Calculated properties

Q: What does PBEsol on r²SCAN geometries give for Be migration by the interstitial mechanism in ZrSi2 (space group Cmcm) (axes c < a < b) (remark: not checked against measurements)?
A: The migration barrier (within the (010) plane) is 2.23 eV, the upper bound on the migration barrier (in all three dimensions) is 3.52 eV and the solution energy at the highest saddle (against bulk Be) is 3.14 eV.

Task: estimate the r²SCAN+rVV10 result for the reaction O-H* + B(NMe2)3 → O-B(NMe2)2* + HNMe2 (first ligand exchange) on hydroxylated α-Al2O3(0001) surface with 15.3 nm⁻² of bridging OH (1.37 nm² cell).
Answer: length of the new B-O bond in the product 1.37 Å

Q: What does r²SCAN give for Ar diffusing interstitially in TaN (tantalum nitride) (space group P-6m2, hexagonal) (at rest Ar takes a site of N and pushes that atom out, at the highest saddle for diffusion along [001], Ar next to 3 N and 6 Ta)?
A: The vibrational energy ħω of Ar in the fixed host (lower of two modes across the path) is 63 meV and the vibrational energy ħω of Ar in the fixed host (higher of two modes across the path) is 63 meV.

Task: estimate the r²SCAN result for MgZnO2 (Pmc21) with Al on 12.5% of the Zn sites (2.6×10²¹ cm⁻³) (ordered alloy, periodic array of neutral dopants, at the undoped r2SCAN lattice, no spin-orbit coupling) (remark: the same calculation in HSE06 missed its lab check).
Answer: calculated change in the band gap on doping (between the host-like band edges) -0.002 eV

Q: What does r²SCAN on r²SCAN+rVV10 geometries give for a surface O atom (bonded to 5 Mg, and to Ti of the adsorbate; 0.2 Å above the adsorbate-free surface's top heavy atom) beside the adsorbed product of the step TiCl4 → TiCl3* + Cl* on bare MgO(100) (coverage 0.71 per nm²) (remark: the product may have lower forms)?
A: The Bader charge of O (ground state) is -1.45 e and the Bader charge of O (with the core hole, counting its charge) is -0.89 e.

Q: What does HSE give for a Ca–H defect pair (Ca_Hf–H_i) in baddeleyite-type hafnium oxide (net spin 0 μB at charge +1 and 1 μB at charge 0, in a metastable form at charge 0) (remark: one charge is never the lowest (negative U); the carrier changes its orbital on the way; one vibration describes it poorly; the host also self-traps holes; from an extrapolated curve; such barriers missed their lab check, and real ones can be far lower)?
A: The Marcus capture barrier (hole capture at charge 0) is 0.41 eV.

Task: estimate the rev-vdW-DF2 result for CH3CH2O adsorbed on Ir(111) with a precoverage of 2.9 CH2CHCH2 nm⁻² (1.03 nm² cell) (remark: the layer rearranges into a higher form than its reference, and a lower one may exist).
Answer: net Bader charge on the adsorbate -0.42 e, work function change on adsorption 0.29 eV and highest harmonic wavenumber of the adsorbate 3014 cm-1

Q: What does r²SCAN+rVV10 give for a superlattice built from repeated rutile TiO2/HfO2 (100) bilayers (7 and 1 cation planes in turn, stress-free, space group P2/m, the ideal rutile cell's axes) (remark: not checked against measurements; the rutile cell can't hold a distortion that may lower it)?
A: The lattice constant a is 4.613 Å, the lattice constant b is 4.607 Å, the lattice constant c is 2.990 Å and the volume per formula unit is 31.77 Å³.

Task: estimate the r²SCAN+rVV10//rev-vdW-DF2 result for Al(C2H5)Cp adsorbed on Al/Ru-terminated RuAl(110) (remark: the same calculation in rev-vdW-DF2 missed its lab check; an adsorbate's ring lies on the surface, and has nearly left its metal; some starts fell apart, so it may be short-lived; the slab's lower magnetic state isn't used).
Answer: formation energy (against Al(s), CH4(g) and H2(g)) 5.03 eV

Task: estimate the r²SCAN+rVV10//rev-vdW-DF2 result for Mo(CH2CHCH2)Cp(CO)2 adsorbed on Mo(321) precovered with 10.8 H per nm² (1.67 nm² cell) (remark: the same calculation in rev-vdW-DF2 missed its lab check on clean surfaces; an adsorbate's ring lies on the surface, and has nearly left its metal).
Answer: adsorption energy (negative if bound) -3.57 eV

Q: What does a mean-field microkinetic model on r²SCAN+rVV10//rev-vdW-DF2 (worse than guessing on published processes) give for thermal ALD Pt on Pt(111), pulse sequence Pt(CH3)2(CO)2 → O2 → NH3 (doses: 10 Pa for 2 s then 100 Pa for 10 s then 100 Pa for 10 s, with 5 s purges) (remark: this model missed its lab check; the model has no sink for the precursor's carbon, so any that stays limits growth; saturation is unsure, as dense layers rebuild the surface; self-limited growth)?
A: The net Pt growth per cycle (300 °C) is 7.0 atoms/nm² and the net Pt growth per cycle (400 °C) is 8.0 atoms/nm².

Task: estimate the PBE0-D3(BJ)//ωB97X-D3(BJ) result for the entrance-channel complex of the gas-phase MoO2F2 + H2O2 → MoO2(OOH)F + HF protolysis (singlet) (remark: not checked against measurements).
Answer: enthalpy at 298 K relative to the separated reactants -42.5 kJ/mol